- C1 Nb1 Ta1 [P3m1], neutral Nb$_{\mathrm{Ta}}$ center, 27-atom host supercell, chemical potentials taken from the elemental phases: PET-OMat-S (machine-learned potential) formation energy E$_f$ 0.21 eV